SevenNet-0 (machine-learned potential) predicts that CuGePO (space group R3m, rhombohedral) has a bulk modulus B of 75 GPa. DFT (PBEsol) predicts that Cu2TlBSe4 (space group I-4) has a bulk modulus B of 72 GPa. MACE-MPA-0 (machine-learned potential) predicts that ScInCO (space group R-3m, rhombohedral) has a bulk modulus B of 125 GPa. DFT (PBEsol) gives PdNi<sub>2</sub>InSb (space group P3m1, trigonal) a bulk modulus B of 141 GPa. hybrid DFT (HSE06) gives Sn<sub>2</sub>Si<sub>3</sub>C<sub>3</sub> (space group Pm, monoclinic) a bulk modulus B of 100 GPa. DFT (PBEsol) gives K2AcLaSe4 (space group P2/m) a bulk modulus B of 33 GPa. DFT (PBEsol) predicts that ordered Sr<sub>0.25</sub>Ca<sub>0.75</sub>S (space group Cmmm, orthorhombic) has a bulk modulus B of 59 GPa. SevenNet-l3i5 (machine-learned potential) predicts that ZrPb3O8 (space group C222) has a bulk modulus B of 116 GPa. MACE-MPA-0 (machine-learned potential) predicts that Cd<sub>2</sub>SnPbSb<sub>4</sub> (space group I-4, tetragonal) has a bulk modulus B of 39 GPa. DFT (PBEsol) gives Au2ZnSiS2Se2 (space group C2) a bulk modulus B of 54 GPa. AFQMC gives ZnTe (space group F-43m, cubic) a bulk modulus B of 51 GPa. Experiment gives it a bulk modulus of 50.9 GPa. DFT (PBEsol) predicts that CuAgCl<sub>2</sub> (space group P-4m2, tetragonal) has a bulk modulus B of 47 GPa. DFT (PBEsol) gives Hf<sub>2</sub>GaP (space group P6<sub>3</sub>/mmc, hexagonal) a bulk modulus B of 127 GPa. vdW-DF3-opt1 gives CsMg<sub>4</sub>PAs<sub>2</sub> (space group P4/mmm, tetragonal) a bulk modulus B of 32 GPa. DFT (PBEsol) predicts that wurtzite CdSe (pressure: 6 GPa) has a bulk modulus B of 79 GPa. As measured, CdSe (P63mc) at ambient pressure has a bulk modulus of 53 GPa. GFN1-xTB (tight binding) predicts that Ga<sub>3</sub>BP<sub>4</sub> (space group R3m, rhombohedral) has a bulk modulus B of 83 GPa.